Simulation summary

an N dangling bond (backed by two Si and one Ga) with added F near the interface of Si3N4 on the polar faces of GaN (1.4 Å into the amorphous Si3N4 from interface 1, the Ga face, (0001), of GaN against Si3N4) was studied in r²SCAN (remark: one site in one model; the carrier is trapped on other atoms nearby; the site was built around H, so may be tight; a lower structure may be missing; not checked against measurements), where its binding energy (positive if bound) relative to interstitial F 4.7 Å into the amorphous Si3N4 (Fermi level at the VBM of GaN) equals -0.45 eV.